Calculated properties

We ran r²SCAN+rVV10 on Ge2Te3 in P-31m and found that its density is 5.92 g/cm³, its energy above competing phases is 19 meV/atom, its cohesive energy is 3.14 eV/atom and its states at Fermi level is 0.39 per eV per atom.
When Pt(110)/PdSb2(110), fit 2 is calculated with r²SCAN+rVV10, the work of separation is 3.37 J/m², the shortest distance across is 2.53 Å and the contact potential is 0.873 eV.